DFT results

## borosilicate glass with an atomic ratio B:Si = 4:15 (modeled as Si<sub>30</sub>B<sub>8</sub>O<sub>72</sub>), one H2O molecule
transition-state theory on r2SCAN+rVV10 results
remark: not checked against measurements; the glass is a bond-switching model; may hold only below about 10^5 Pa; uncertain by an order of magnitude or more; a real film may be far more permeable; in some cells what the saddle joins is unconfirmed, or the barrier is only a lower bound for its path, or a lower path may be missing
common logarithm of the infinite-dilution permeability in mol m⁻¹ s⁻¹ Pa⁻¹ at T = 25 °C (median of 5 supercells): -19.7

## Na<sub>2</sub>Si<sub>2</sub>O<sub>5</sub> in the amorphous state, one H2O molecule
transition-state theory on PBE0-D3(BJ) on r2SCAN+rVV10 geometries results
remark: not checked against measurements; a learned potential made the glass; may hold only below about 10^-8 Pa; for the intact gas, which may also react with the glass; uncertain by an order of magnitude or more; a real film may be far more permeable; in some cells one of the path's saddles is unconfirmed, so the barrier may be too low, or a lower path may be missing
common logarithm of the infinite-dilution permeability in mol m⁻¹ s⁻¹ Pa⁻¹ at T = 25 °C (median of 5 supercells): -21.1

## Si<sub>40</sub>O<sub>40</sub>N<sub>18</sub>C<sub>10</sub>H<sub>14</sub> model of amorphous SiOCN with 11 at.% hydrogen, one CO molecule, at one cell's bottleneck, in a ring of 8 Si, 2 C, 1 N and 5 O atoms, centred 1.94 Å from the nearest atom of the undisturbed glass, closest contact C to H 2.32 Å
transition-state theory on r2SCAN+rVV10 results
remark: not checked against measurements; the glass is a bond-switching model; for the intact gas, which may also react with the glass; uncertain by an order of magnitude or more; a real film may be far more permeable
log_10 of the 25 °C dilute-gas permeability through that cell, expressed in mol s⁻¹ m⁻¹ Pa⁻¹: -32.8
log_10 of the 200 °C dilute-gas permeability through that cell, expressed in mol s⁻¹ m⁻¹ Pa⁻¹: -26.4
log_10 of the 400 °C dilute-gas permeability through that cell, expressed in mol s⁻¹ m⁻¹ Pa⁻¹: -23.1

## LaAlO<sub>3</sub> in the amorphous state, one He atom, at one cell's bottleneck, in a ring of 2 Al, 2 La and 4 O atoms, centred 1.83 Å from the nearest atom of the undisturbed glass, closest contact He to O 2.09 Å
transition-state theory on r2SCAN+rVV10 results
remark: not checked against measurements; a learned potential made the glass; the top is approximate, as no saddle converged; uncertain by an order of magnitude or more; a real film may be far more permeable
log_10 of the 25 °C dilute-gas permeability through that cell, expressed in mol s⁻¹ m⁻¹ Pa⁻¹: -38.0
log_10 of the 200 °C dilute-gas permeability through that cell, expressed in mol s⁻¹ m⁻¹ Pa⁻¹: -29.0
log_10 of the 400 °C dilute-gas permeability through that cell, expressed in mol s⁻¹ m⁻¹ Pa⁻¹: -24.4

## amorphous GeO2, one NH3 molecule, at one cell's bottleneck, in a ring of 7 Ge and 7 O atoms, centred 1.79 Å from the nearest atom of the undisturbed glass, closest contact H to O 1.69 Å
transition-state theory on r2SCAN+rVV10 results
remark: not checked against measurements; a learned potential made the glass; may hold only below about 10^-8 Pa; a lower path may be missing; uncertain by an order of magnitude or more; a real film may be far more permeable
log_10 of the 25 °C dilute-gas permeability through that cell, expressed in mol s⁻¹ m⁻¹ Pa⁻¹: -20.9

## TiSi<sub>2</sub>O<sub>6</sub> in the amorphous state, one CH4 molecule
transition-state theory on rev-vdW-DF2 on r2SCAN+rVV10 geometries results
remark: not checked against measurements; a learned potential made the glass; uncertain by an order of magnitude or more; a real film may be far more permeable; in some cells a lower path may be missing
common logarithm of the infinite-dilution permeability in mol m⁻¹ s⁻¹ Pa⁻¹ at T = 25 °C (median of 5 supercells): -49.7
common logarithm of the infinite-dilution permeability in mol m⁻¹ s⁻¹ Pa⁻¹ at T = 200 °C (median of 5 supercells): -37.0
common logarithm of the infinite-dilution permeability in mol m⁻¹ s⁻¹ Pa⁻¹ at T = 400 °C (median of 5 supercells): -30.5
common logarithm of the infinite-dilution permeability in mol m⁻¹ s⁻¹ Pa⁻¹ at T = 900 °C (median of 5 supercells): -23.8

## Zr<sub>2</sub>Al<sub>2</sub>O<sub>7</sub> in the amorphous state, one H2 molecule
transition-state theory on r2SCAN on r2SCAN+rVV10 geometries results
remark: not checked against measurements; a learned potential made the glass; for the intact gas, which may also react with the glass; uncertain by an order of magnitude or more; a real film may be far more permeable; in some cells one of the path's saddles is unconfirmed, so the barrier may be too low, or a lower path may be missing, or the gas reacts beyond the saddle, or the gas only turns or shifts at the saddle
common logarithm of the infinite-dilution permeability in mol m⁻¹ s⁻¹ Pa⁻¹ at T = 25 °C (median of 5 supercells): -56.0
common logarithm of the infinite-dilution permeability in mol m⁻¹ s⁻¹ Pa⁻¹ at T = 200 °C (median of 5 supercells): -40.4
common logarithm of the infinite-dilution permeability in mol m⁻¹ s⁻¹ Pa⁻¹ at T = 400 °C (median of 5 supercells): -32.5

## amorphous As2Se3, one NO molecule, at one cell's bottleneck, centred 1.89 Å from the nearest atom of the undisturbed glass, closest contact N to As 2.17 Å
transition-state theory on r2SCAN+rVV10 results
remark: not checked against measurements; a learned potential made the glass; the search can miss sites where the gas takes an electron or reacts; what the saddle joins is unconfirmed; the gas is partly an ion, which semilocal DFT favours; uncertain by an order of magnitude or more; a real film may be far more permeable
log_10 of the 25 °C dilute-gas permeability through that cell, expressed in mol s⁻¹ m⁻¹ Pa⁻¹: -24.7
log_10 of the 200 °C dilute-gas permeability through that cell, expressed in mol s⁻¹ m⁻¹ Pa⁻¹: -21.3
log_10 of the 400 °C dilute-gas permeability through that cell, expressed in mol s⁻¹ m⁻¹ Pa⁻¹: -19.5